First-principles data

the loss of one H atom from adsorbed ScHCl₂ to the Al/Sc-terminated Al₃Sc(111) surface, leaving ScCl₂* and H* was studied in harmonic transition-state theory on optB88-vdW//rev-vdW-DF2 (remark: the same calculation in rev-vdW-DF2 missed its lab check on barriers), where its decadic logarithm of the forward rate coefficient in s⁻¹ at 200 °C equals 11.1, its decadic logarithm of the forward rate coefficient in s⁻¹ at 300 °C equals 11.5, its decadic logarithm of the forward rate coefficient in s⁻¹ at 400 °C equals 11.7 and its log10 of the reverse rate coefficient in s⁻¹ per surface site at 300 °C, for unit coverages of the reacting species equals 10.8.
the CH₂CHCHC + O → CHCHCHC + OH reaction with all species adsorbed on Ru(101̄1) was studied in harmonic transition-state theory on RPBE//rev-vdW-DF2 (remark: a lower path, on which other bonds change too, may exist), where its log10 of the forward rate constant in site⁻¹ s⁻¹ at 200 °C and unit coverages equals -2.8, its log10 of the forward rate constant in site⁻¹ s⁻¹ at 300 °C and unit coverages equals -0.1, its log10 of the forward rate constant in site⁻¹ s⁻¹ at 400 °C and unit coverages equals 1.9 and its log10 of the reverse rate coefficient in s⁻¹ per surface site at 300 °C, for unit coverages of the reacting species equals 1.7.